According to r²SCAN, Cr₄Hf₄Si₇ [I4/mmm, No. 139] has an electronic DOS at the Fermi energy of 0.49 per eV per atom.
At the r²SCAN level, AlZr₄C₂S [P6̄m2, No. 187] shows an electronic DOS at the Fermi energy of 0.23 per eV per atom.
According to r2SCAN+rVV10, Y₂AsTe [P6₃/mmc, No. 194] has an electronic DOS at the Fermi energy of 0.44 per eV per atom.
At the r²SCAN level, ZnRh₅ [C2/m, No. 12] shows an electronic DOS at the Fermi energy of 1.22 per eV per atom.
At the r²SCAN level, AuRhTi₂ [P4/mmm, No. 123] shows an electronic DOS at the Fermi energy of 0.75 per eV per atom.
At the r²SCAN level, Li3PrBi2 [P-3m1] shows an electronic DOS at the Fermi energy of 0.027 per eV per atom.
According to r²SCAN, Al₁₀Rh₂Sr [Cmcm, No. 63] has an electronic DOS at the Fermi energy of 0.15 per eV per atom.
At the r²SCAN level, Mg3CoPd2In3 [P-62m] shows an electronic DOS at the Fermi energy of 0.33 per eV per atom.
According to r2SCAN+rVV10, Sc₂PTe₂ [R3̄m, No. 166] has an electronic DOS at the Fermi energy of 0.47 per eV per atom.
At the r²SCAN level, SrPdPtSi2 [I-4m2] shows an electronic DOS at the Fermi energy of 0.51 per eV per atom.
At the r²SCAN level, IrRu₃Y₂Ge₄ [P4̄m2, No. 115] shows an electronic DOS at the Fermi energy of 0.41 per eV per atom.
According to r²SCAN, CuCo₆Y₁₂ [Im3̄, No. 204] has an electronic DOS at the Fermi energy of 0.71 per eV per atom.